First-principles data

formula, space group, system, functional, B dopant offset from the lattice site at q = +1 [Å]
beta-Ga2O3, C2/m, "B on Ga's site, on the 4i site with 4 O neighbours at a mean 1.85 Å", r2SCAN, 0.66
2H-aluminum nitride, -, boron-for-aluminum substitution, r2SCAN, 0.53